DFT results

MnPt₅In (space group P4/mmm, no. 123) / r2SCAN meta-GGA / magnetic moment per atom: 0.63 Bohr magnetons per atom
Na₅Au₄Zn₄ (space group I4/m, no. 87) / r2SCAN meta-GGA / formation energy from the elements: -0.24 eV atom⁻¹
CsNdO2 (space group P63/mmc) / r2SCAN meta-GGA / bulk modulus B: 76 GPa
Y₁₆CuZn₇S₃₂ (space group P-43m, no. 215) / r²SCANh / density ρ: 3.74 g/cm^3 / energy relative to competing phases: 72 meV/atom
LiCuIn₄ (space group I4/mcm, no. 140) / r2SCAN meta-GGA / volume: 20.9 Å³/atom
Sr₃MoN₄ (space group C2/c, no. 15) / HSE06 hybrid DFT / theoretical energy band gap: 3.01 eV
NaMnCl₄ (space group C2/c, no. 15) / r²SCAN+rVV10 / magnetic moment per atom: 0.00 Bohr magnetons per atom
In₁₁VW₁₂O₄₈ (space group Cmmm, no. 65) / r²SCAN+U / volume: 12.0 Å³/atom
Mg₂C₃ (space group Pnnm, no. 58) / r2SCAN meta-GGA / volume: 12.5 Å³/atom
Y3MoO6 (space group R-3), (0001) surface / the study of adsorption in HSE06 (starting from r²SCAN's structures) / HSE06-calculated hydrogen adsorption energy ΔE_H: -0.87 eV
Hf₂Ga(001) surface (space group I4/mcm, no. 140) / r2SCAN meta-GGA / vacuum work function: 4.60 eV
Al₂SiTe(0001) surface (space group P-3m1, no. 164) / r2SCAN meta-GGA / γ_surf: 0.03 J/m2